DFT results

amorphous GeSe network, reaction Ge-Ge + H2 → Ge-H + H-Ge of one molecule with one Ge-Ge bond, at one 2.55 Å bond picked as typical, with the attacked Ge bonded to 2 Se and 2 Ge, and the leaving Ge to 3 Se and 1 Ge at angles of 105°, 115° and 132° to the bond, with the molecule beside it, before it reacts by r2SCAN+rVV10 (remark: a learned potential made the glass) -> distance from the attacked Ge to the leaving Ge 2.56 Å, distance from the attacked Ge to the molecule's attacking H 2.74 Å, distance from the molecule's attacking H to the transferred H 0.75 Å, distance from the leaving Ge to the transferred H 2.93 Å